Formula & Symmetry & System & Method & Remark & Result \\
\hline
zinc-blende BP & F$\bar{4}$3m, No. 216 & hydrogen-for-phosphorus substitution, q = +2, H relaxed off-site, no electron–phonon scattering, defect density 1e20 cm⁻³ & PBEsol (partly with r2SCAN force constants) + T-matrix and Boltzmann transport & the same calculation in r2SCAN missed its lab check on dopants that give free carriers; from a small supercell, whose images affect the defect strongly & mean phonon-defect scattering rate at 1.5 THz (force-constant perturbation only) 0.52 ns⁻¹; mean phonon-defect scattering rate at 2 THz (force-constant perturbation only) 1.8 ns⁻¹; mean phonon-defect scattering rate at 3 THz (force-constant perturbation only) 80 ns⁻¹; mean phonon-defect scattering rate at 4 THz (force-constant perturbation only) 43 ns⁻¹; mean phonon-defect scattering rate at 6 THz (force-constant perturbation only) 240 ns⁻¹; mean phonon-defect scattering rate at 8 THz (force-constant perturbation only) 200 ns⁻¹ \\
non-crystalline In–Ga–Zn oxide with [In]:[Ga]:[Zn] = 2:3:1 & - & Ga atom (bonded to 4 O; 3.49 Å from the defect) at an O vacancy (charge +2; the missing O was bonded to 1 In and 2 Ga; nearest metals Ga at 2.0 Å, In at 2.0 Å, Ga at 3.0 Å, Ga at 3.1 Å and Ga at 3.5 Å) & r2SCAN & such values missed their lab check; a learned potential made the glass & ⁷¹Ga C_Q 20.9 MHz; EFG asymmetry parameter η 0.57 \\